First-principles data

Compound & Space group & Case & Theory & Remark & Result \\
\hline
SnGe3 & P-4m2 & - & LDA & - & density of states within about 0.2 eV of the Fermi energy 0.034 states/eV per atom \\
Co3Cu3Ni2 & Pmm2, No. 25 & keeping the Co3Pd3Ni2 lattice & PBEsol & - & density of states within about 0.2 eV of the Fermi energy 1.335 states/eV per atom; spin polarization near the Fermi level -71.90 %; largest atomic spin magnetic moment 1.729 Bohr magnetons \\
Sr2ZrRuO6 & C2/m, No. 12 & - & PBE & - & density of states within about 0.2 eV of the Fermi energy 0.278 states/eV per atom; spin polarization near the Fermi level -99.35 %; largest atomic spin magnetic moment 1.095 Bohr magnetons \\
Cd3ZnTe4 & Cmmm & - & AM05 & - & density of states within about 0.2 eV of the Fermi energy 0.299 states/eV per atom \\
Ga2NP & R3m, No. 160 & under uniaxial strain of -0.8% in the [0001] direction & LDA & - & density of states within about 0.2 eV of the Fermi energy 0.071 states/eV per atom; E_strain 0.622 meV per atom; axial stress under uniaxial loading (tensile positive) -1.829 GPa \\
Bi3As5 & R3m, No. 160 & at 3 gigapascals & TPSS & doubtful & density of states within about 0.2 eV of the Fermi energy 0.064 states/eV per atom \\
Zr2S3Te & P3m1 & - & PBE+rVV10L & - & density of states within about 0.2 eV of the Fermi energy 0.521 states/eV per atom \\
HfZr2Se6 & I4/mmm & - & PBE & doubtful & density of states within about 0.2 eV of the Fermi energy 0.374 states/eV per atom \\